MgTe(11-20) deposited on t-ZrO2(001)
functional: r²SCAN+rVV10
work of separation: 0.796 J/m²
shortest distance across: 1.95 Å
interface dipole: 0.298 eV

Fm-3m PbS(110) on P2/c InTaO4(110)
functional: r²SCAN+rVV10 with HSE06 band edges
valence offset (film less substrate): 3.17 eV
conduction offset (film less substrate): -1.74 eV

SiGe(110) deposited on RbCl(100), coincidence cell 4
functional: r²SCAN+rVV10
work of separation: 0.193 J/m²
shortest distance across: 3.37 Å
interface dipole: 0.521 eV

1L-HfS2/1L-Mo0.75W0.25S2
functional: r²SCAN+rVV10 with HSE06 band edges
remark: this method failed a lab check: barrier for holes
hole barrier from the lower sheet into the upper: 0.703 eV

junction between InPSb (31.25% Sb) and InP, strained to InP (001)
functional: HSE06 with spin–orbit coupling
electron barrier from the first layer into the second: 0.0310 eV
theoretical second layer's gap: 1.38 eV

Au(111) deposited on SmSI(0001)
functional: r²SCAN+rVV10
shortest distance across: 3.18 Å
interface dipole: 0.964 eV

P-3m1 CaMg2Sb2(10-11) on P63mc CdSe(10-10)
functional: r²SCAN+rVV10
work of separation: 0.569 J/m²
shortest distance across: 2.57 Å
interface dipole: -1.22 eV

InGaP2(100) [zincblende (110)]/PtP2(100) heterostructure, coincidence cell 4
functional: r²SCAN+rVV10 with HSE06 band edges
valence offset (film less substrate): -0.0432 eV
conduction offset (film less substrate): -0.0200 eV